Computed values

With hybrid DFT (HSE06), we obtain for CsRuCl6 [R-3m] a computed band gap of 1.66 eV. With hybrid DFT (HSE06), we obtain for Zn2(HPO3)2·5H2O [No. 2] a computed band gap of 7.07 eV. With hybrid DFT (HSE06), we obtain for Sr4CoNbO8 [No. 65] a computed band gap of 3.64 eV. With hybrid DFT (HSE06), we obtain for Rb3Cd2PdF9 [P-3m1] a computed band gap of 3.65 eV. With r²SCAN+rVV10, we obtain for C8H21NO3Se [No. 2] a computed band gap of 5.01 eV. With hybrid DFT (HSE06), we obtain for C6H18Cl3InO3S3 [P-1] a computed band gap of 5.55 eV. Calculations on Cs2Pa2NpSe6 [C2/m] with hybrid DFT (HSE06) yield a computed band gap of 0.00 eV. Calculations on LuMg2MnH8 [P-3m1] with hybrid DFT (HSE06) yield a computed band gap of 2.47 eV.